Compound & Symmetry & Theory & Remark & ΔH$_{f}$ [eV atom⁻¹] \\
\hline
CuAlCo$_{3}$W & I4/mmm & r2SCAN & doubtful & -0.01 \\